formula, symmetry, case, theory, remark, result
Al₂NP, Pmn2₁, at 12 GPa, PBEsol+D3, -, volume 13 Å³ per atom
cerium oxyselenide, P3̄m1, -, HSE03, -, net magnetic moment 0.4 μB per atom
Sc₃LiIn₃Si₂, P6̄2m, -, LDA, -, density of states within about 0.2 eV of the Fermi level 0.490 states/eV per atom
Cs₃Ag₂Cl₂Br₃, I4/mmm, -, optB88-vdW, -, volume 37 Å³ per atom
YTlSSe, P6̄m2, [0001] axis strained uniaxially by -1.2%, HSE06, -, "calculated smallest direct gap 3.019 eV; energy relative to the unstrained cell 0.834 meV/atom; uniaxial stress, positive in tension -0.800 GPa"
Ga₂GeS, R3̄m, same cell size and shape as Sc₂GeS, r²SCAN+SOC, -, density of states within about 0.2 eV of the Fermi level 0.438 states/eV per atom; mean Fermi velocity 7.865 10⁵ m/s
Sc2AuAl, P4/mmm, -, PET-OMat-S (machine-learned potential), -, shear modulus (Hill average) 29.99 GPa; Young's modulus (Hill average) 80.42 GPa; elastic constant C11 109.4 GPa; elastic constant C12 62.86 GPa; elastic constant C13 81.04 GPa; elastic constant C33 89.56 GPa
AuCuInGaTe2Se2, P1, -, r²SCAN, -, elastic Debye temperature 191.6 K
LaScV₂O₈, I4̄m2, -, PBEsol, -, static dielectric constant 23
HgZn₃SeTe₃, R3m, at 3 GPa, PET-MAD-S 1.6 (machine-learned potential), without LO-TO splitting, highest zone-center phonon frequency 228 cm⁻¹
hafnium(IV) sulfide, R3̄m, at 1 GPa, r²SCAN+D3(BJ), -, lowest optical phonon at the zone centre (negative if imaginary) 161.0 cm⁻¹
CdZn6Te7, R3m, -, MACE-MPA-0 (machine-learned potential), without LO-TO splitting, highest zone-center phonon frequency 180 cm⁻¹
Zn4SeS3F4, P1, -, r²SCAN, -, volume 20 Å³ per atom
HgHBr, P1, -, r²SCAN50, -, calculated band gap 4.9 eV
BaRh3B2, P6/mmm, -, PBEsol, without LO-TO splitting, highest zone-center phonon frequency 555 cm⁻¹
La2Ni8SiGe, Immm, -, PBEsol, -, bulk modulus 151 GPa
HfSn3S7Se, R3m, -, PBEsol, -, volume 23 Å³ per atom
Zr₂N₂O, I4/mmm, -, LDA, doubtful, mean electron effective mass 0.32 electron masses
Ag₂NaLiZn₂Se₄, C222, -, evGW0@PBEsol, -, calculated smallest direct gap 2.597 eV
LaY₂Cu, P4mm, -, LDA, -, density of states within about 0.2 eV of the Fermi level 1.452 states/eV per atom; shear modulus (Hill average) 22.05 GPa; Young's modulus (Hill average) 57.65 GPa; elastic constant C11 81.44 GPa; elastic constant C12 32.17 GPa; elastic constant C13 40.15 GPa
δ′-dititanium nitride, I4₁/amd, under biaxial strain of -3% in the (100) plane, GFN1-xTB (tight binding), -, "energy relative to the unstrained cell 11.55 meV/atom; mean in-plane stress, positive in tension -5.932 GPa"
BaSr₅SO₃Te₂, Cm, -, DD-r²SCANH+SOC, -, calculated band gap 2.5 eV
Nb₄AuAlC₂, P6̄m2, -, PBEsol, -, lowest optical phonon at the zone centre (negative if imaginary) 72.79 cm⁻¹; resistivity from phonons at 300 K (in the basal plane) 17.63 μΩ cm; resistivity from phonons at 300 K (along c) 78.16 μΩ cm; electron-phonon coupling constant λ 0.300; electrons' mean free path at 300 K 7.788 nm
B₄CO₄, I4̄, -, PBEsol+D3, -, calculated band gap 5.3 eV
Ti₂ZnGa₃, R3̄m, -, WC, -, calculated band gap 0.0 eV
Mg₃Ir₂RhSi₃, P6̄2m, -, PBEsol, -, resistivity at 300 K 34 μΩ cm
SrTiIrGa, F4̄3m, -, PBEsol, -, formation energy -0.1 eV per atom
Ba₂InO₃F, P4/nmm, "biaxially strained by +2% in the (001) plane, cell otherwise fixed", DD-PBE0, -, calculated smallest direct gap 5.064 eV
La₂Zn₃NiAl₂, P3m1, -, LDA, -, density of states within about 0.2 eV of the Fermi level 0.646 states/eV per atom
NbTa₃, P4/mmm, -, PBEsol, -, bulk modulus 202 GPa
MgB₂SiN₄, I4̄2m, -, LDA, doubtful: it includes the strain energy of another functional's geometry, formation energy -1.1 eV per atom
BiSb₃Se₄Te₂, Pm, -, PET-OMat-S+D3(BJ) (machine-learned potential), -, bulk modulus 36 GPa